When Cd5Hg2S6Se (space group R3m) is calculated with AK13, the calculated VBM–CBM gap is 1.19 eV.